{"compound": "SbC2N2F5", "space_group": "Cmcm", "system": "(011)-oriented surface", "method": "r2SCAN+rVV10", "E_surf [J/m²]": 0.16}
{"compound": "Cr2FeP3", "space_group": "Pnma", "system": "(021) surface", "method": "r2SCAN", "E_surf [J/m²]": 1.67}
{"compound": "LiBi2OsO6", "space_group": "R3", "system": "(11-23)-oriented surface", "method": "r2SCAN", "E_surf [J/m²]": 0.69}
{"compound": "Tl4SnS4", "space_group": "C2/m", "system": "(40-1)-oriented surface", "method": "r2SCAN+rVV10", "E_surf [J/m²]": 0.29}